| formula | functional | remark | Gibbs free energy change at 200 °C for gaseous reactants and products each at 1 bar [eV] | Gibbs free energy change at 300 °C for gaseous reactants and products each at 1 bar [eV] | Gibbs free energy change at 400 °C for gaseous reactants and products each at 1 bar [eV] |
|---|---|---|---|---|---|
| deposition of MoSi₂(s) from Mo(PF₃)₆(g) and 2 SiH₂I₂(g), releasing 6 PF₃(g) and 4 HI(g) | rev-vdW-DF2 | this method missed its lab check, putting depositions too far uphill | -1.73 | -2.78 | -3.81 |